Calculated properties

1. LaRhP (I4₁md, #109), [110] axis strained uniaxially by -0.8%: r²SCAN+rVV10 average volume per atom 20.3 Å^3/atom
2. Sr₃Sc₂Cu₂O₅Se₂ (I4/mmm, #139): DFT (PBEsol) average volume per atom 15.6 Å^3/atom
3. BaBiAs (P2₁/m, #11): SevenNet-0 (machine-learned potential) (remark: doubtful) G_H 11.55 GPa, Young's modulus (Voigt–Reuss–Hill average) 30.89 GPa, Poisson's ratio from the Hill-averaged bulk and shear moduli 0.338, aggregate compressional wave velocity V_P 2.634 km s⁻¹, polycrystalline shear wave velocity 1.304 km s⁻¹, Debye temperature from elastic constants 134.1 K
4. NbVW₂ (Cmmm, #65): DFT (PBEsol) lowest Γ-point phonon frequency excluding acoustic modes (imaginary reported as negative) 87.00 cm⁻¹, dimensionless electron–phonon coupling λ_el-ph 0.334, mean free path of electrons at room temperature 11.12 nm
5. TiMnCoSn (F-43m): DFT (PBEsol) bulk modulus B_0 198 GPa
6. InAsS₄ (I4̄, #82), lattice parameters set to InPS₄ values: HSE06+BSE binding energy of the first direct exciton 0.614 eV, first bright exciton energy E_X 3.133 eV, index of refraction n at a wavelength of 589 nm accounting for electron-hole attraction 2.634
7. 33R-SiC, (112̄0)-plane biaxial strain: +0.5%: HSE06 hybrid DFT calculated min. direct gap 4.103 eV [measured: unstrained SiC (cubic, F-43m): smallest direct gap = 6.0 eV (300 K)]
8. Au₃Mn₂ (I4/mmm, #139): rev-vdW-DF2 (remark: not the ground state) total magnetic moment per atom 1.59 μ_B/atom
9. CsK₄CuO₂Se (P4/mmm, #123), [001] axis strained uniaxially by -0.75%: r2SCAN meta-GGA lowest Γ-point phonon frequency excluding acoustic modes (imaginary reported as negative) 51.85 cm⁻¹, ε_∞ (isotropic average) 3.200, long-wavelength refractive index n_∞ averaged over polarisation directions 1.789
10. MgZnGeO4 (Cmc21): HSE06 hybrid DFT calculated E_gap 4.08 eV
11. AuSn (P6/mmm, #191), lattice parameters set to CuSn values: r²SCAN+SOC (remark: doubtful) electronic density of states near the Fermi level (within about 0.2 eV) 0.356 states/eV per atom
12. β-W-type Nb₃In, pressurized to 6 GPa: HSE06 hybrid DFT calculated E_gap 0.00 eV [measured: Nb3In (Pm-3n) at ambient pressure: band gap = 0 eV (a metal, no gap)]
13. KSrP (R3̄m, #166): DFT (PBEsol) lowest Γ-point phonon frequency excluding acoustic modes (imaginary reported as negative) 79.19 cm⁻¹, average lattice thermal conductivity at room temperature 1.948 W/mK, in-plane (⊥ c) lattice thermal conductivity at room temperature 1.751 W/mK, c-axis phonon thermal conductivity κ_ph at room temperature 2.342 W/mK, isotopically pure lattice thermal conductivity κ_pure at room temperature, averaged over x, y and z 1.952 W/mK
14. ZrIrCoAl (F4̄3m, #216), (001)-plane biaxial strain: +1.2%: DFT (PBEsol) (remark: without LO-TO splitting) highest-frequency Γ mode without LO–TO splitting 296 cm⁻¹
15. Cs₄BeP₂ (R3̄m, #166): DFT (PBEsol) average volume per atom 38.6 Å^3/atom
16. Hf₂TiSeS₅ (P1, #1): optB88-vdW (remark: doubtful: it includes the strain energy of another functional's geometry) mixing energy relative to Hf₂TiSe₆ and Hf₂TiS₆ in the R3̄ structure 1.133 meV per atom
17. CoN (F4̄3m, #216), ε = -4.5% along [110], all other strain components zero: DFT-LDA (remark: without LO-TO splitting) highest-frequency Γ mode without LO–TO splitting 724 cm⁻¹
18. NaAuS₃ (C2/c, #15): r2SCAN meta-GGA ΔE_f -0.44 eV atom⁻¹
19. Cd₆HgTe₇ (R3m, #160): r2SCAN meta-GGA ΔE_f -0.51 eV atom⁻¹
20. TiAgCu₄ (F4̄3m, #216), applied [001]–[110] shear of +3%: HSE06 hybrid DFT calculated E_gap 0.00 eV
21. hexagonal GaN, [112̄0] axis strained uniaxially by +2.4%: r2SCAN meta-GGA total energy per atom referenced to zero strain 5.755 meV per atom, uniaxial stress (tension positive) 6.827 GPa
22. In₃TiAl₂Sb₆ (Pmm2, #25): N12 total magnetic moment per atom 0.08 μ_B/atom
23. NaGaSi (P63/mmc): r2SCAN meta-GGA (remark: doubtful) hole conductivity effective mass (directional harmonic mean) 0.195 m_e
24. L12 TiIr₃ (Pm3̄m, #221), +2% (111) biaxial strain, out-of-plane dimension fixed: DFT (PBEsol) calculated E_gap 0.00 eV